Computed values

InGaZnO4 in the amorphous phase, O atom (neighbours Ga at 1.90 Å (which has 4 O), In at 2.13 Å (5 O), In at 2.14 Å (5 O); 2.67 Å from the defect) at an O vacancy (charge 0; the missing O was bonded to 1 In, 1 Ga and 1 Zn; nearest metals In at 1.8 Å, Zn at 1.9 Å, Ga at 2.3 Å, In at 2.9 Å and In at 3.5 Å) by LAK on r2SCAN geometries (remark: such values missed their lab check; a learned potential made the glass) => quadrupole coupling C_Q of ¹⁷O 3.21 MHz, field-gradient asymmetry η 0.65